zinc-blende SiGe (F-43m), Ag on Si's site, an ordered alloy, charge -2, spin 1/2, about C1 symmetry, nucleus: Si with 4 Ge at 2.39 to 2.41 Å, 2.39 Å from the atom with the most spin
functional: DD-PBE0 on HSE06 geometries
remark: the isotropic part lacks core polarization
isotropic hyperfine constant a(²⁹Si): -10.9 MHz
axial component b of the ²⁹Si hyperfine tensor (A∥ = a + 2b): -3.07 MHz

alpha-quartz SiO2 (P3221), Hf on Si's site next to S on O's site, charge -1, spin 1/2, about C1 symmetry, nucleus: Si with 3 O at 1.64 to 1.66 Å and 1 S at 2.06 Å, 3.03 Å from the atom with the most spin
functional: r²SCAN on HSE06 geometries
remark: this charge is never the stable one; the isotropic part lacks core polarization
isotropic hyperfine constant a(²⁹Si): -50.0 MHz
axial component b of the ²⁹Si hyperfine tensor (A∥ = a + 2b): -13.4 MHz

diamond cubic Si (Fd-3m), Be on Si's site, charge -1, spin 1/2, about Cs symmetry, nucleus: Si with 1 Be at 2.21 Å and 3 Si at 2.35 to 2.38 Å, 3.64 Å from the atom with the most spin, mean of 2 alike
functional: DFT-HSE06
remark: probably depends on the cell's size; the isotropic part lacks core polarization
isotropic hyperfine constant a(²⁹Si): -9.74 MHz
axial component b of the ²⁹Si hyperfine tensor (A∥ = a + 2b): -4.06 MHz

β-silicon nitride, Ti_Si-C_Si pair, charge -3, spin 1/2, about C1 symmetry, nucleus: Si with 4 N at 1.65 to 1.75 Å, 3.08 Å from the atom with the most spin
functional: PBEsol on HSE06 geometries
remark: the isotropic part lacks core polarization
isotropic hyperfine constant a(²⁹Si): -31.8 MHz
axial component b of the ²⁹Si hyperfine tensor (A∥ = a + 2b): -1.37 MHz

4H-silicon carbide, Be_Si-Al_Si pair, 4H polytype, charge 0, spin 1/2, on the hexagonal site of Si and the quasi-cubic site of Si, about Cs symmetry, nucleus: Si with 4 C at 1.87 to 1.90 Å, 1.87 Å from the atom with the most spin, mean of 2 alike, the lower in isotropic coupling's size of 2 such
functional: r²SCAN on HSE06 geometries
remark: the ground state is unsure; may be spin-contaminated; the isotropic part lacks core polarization
isotropic hyperfine constant a(²⁹Si): 14.0 MHz
axial component b of the ²⁹Si hyperfine tensor (A∥ = a + 2b): -1.46 MHz

2H-aluminum nitride, Si_Al-O_N pair, charge -1, spin 1/2, about Cs symmetry, nucleus: Si with 3 N at 1.83 to 1.96 Å, part of the defect and with the most spin
functional: r²SCAN on HSE06 geometries
remark: the isotropic part lacks core polarization
isotropic hyperfine constant a(²⁹Si): 136 MHz
axial component b of the ²⁹Si hyperfine tensor (A∥ = a + 2b): -26.6 MHz

monoclinic zirconia, Si_Zr-Al_Zr pair, charge 0, spin 1/2, about C1 symmetry, nucleus: Si with 4 O at 1.64 to 1.66 Å, part of the defect, 2.89 Å from the atom with the most spin
functional: DFT-HSE06
remark: a lower, rearranged state exists; the isotropic part lacks core polarization
isotropic hyperfine constant a(²⁹Si): 18.6 MHz
axial component b of the ²⁹Si hyperfine tensor (A∥ = a + 2b): -0.62 MHz

HfSiO4 (I41/amd), P on Si's site next to Ti on Hf's site, charge -3, spin 1, about C1 symmetry, nucleus: Si with 4 O at 1.60 to 1.63 Å, 3.49 Å from the atom with the most spin
functional: DD-PBE0 on HSE06 geometries
remark: the isotropic part lacks core polarization
isotropic hyperfine constant a(²⁹Si): -4.50 MHz
axial component b of the ²⁹Si hyperfine tensor (A∥ = a + 2b): -0.41 MHz